Computed values

We ran r2SCAN+D3(BJ)-ATM+SOC on an atomically thin sheet of Pt3TeS5 (remark: doubtful) and found that its VBM depth below vacuum is 5.5 eV.